Computed values

Crystal & Symmetry & System & Method & Remark & Formation energy [eV/atom] \\
\hline
rhombohedral Hg$_{2}$SeTe & R3m & - & optB88-vdW & - & -0.14 \\
orthorhombic cesium tetrabromogallate & Pnma & - & PET-MAD-S 1.6 (machine-learned potential) & - & -1.56 \\
La8P4SeS2 & C2/m & - & GGA-PBEsol & - & -1.73 \\
monoclinic W$_{2}$S$_{3}$Te & Cm & freestanding sheet, layer count 1 & r2SCAN-L & doubtful: it includes the strain energy of another functional's geometry & -0.66 \\
orthorhombic CdHg$_{3}$S$_{2}$SeTe & Amm2 & - & r2SCAN+D3(BJ) & doubtful: it includes the strain energy of another functional's geometry & -0.31 \\
BaGa2Ge2 & I4/mmm & - & r²SCAN & - & -0.39 \\
monoclinic Lu$_{3}$ScC$_{3}$ & Cc & - & PET-OMat-S (machine-learned potential) & - & -0.43 \\
monoclinic Co$_{2}$Cu$_{3}$NiAl$_{6}$ & Pm & - & MACE-MPA-0 (machine-learned potential) & - & -0.42 \\
rhombohedral Mn$_{2}$ZnC & R-3m & - & HSE & doubtful: it includes the strain energy of another functional's geometry & 0.29 \\
trigonal HfZrBiSb & P-3m1 & - & LDA & doubtful: it includes the strain energy of another functional's geometry & -0.44 \\
Ba4Sn11Ge & Imm2 & - & r²SCAN & - & -0.46 \\
K2SeSO8 & P1 & - & MACE-MPA-0 (machine-learned potential) & - & -1.39 \\